Task: estimate the HSE06 result for the (11-20) Ga3ZnCo4 surface (R-3m, No. 166) (8.0 Å film) (remark: doubtful: the cells may be in different spin or electronic states, so their differences needn't come from the stated change).
Answer: density of states N(E) averaged over approximately E_F ± 0.2 eV 0.377 states/eV per atom

Task: estimate the r2SCAN+rVV10 result for the (110) surface of PtHg (P4/mmm) (4.2 Å film) (remark: doubtful).
Answer: density of states N(E) averaged over approximately E_F ± 0.2 eV 0.448 states/eV per atom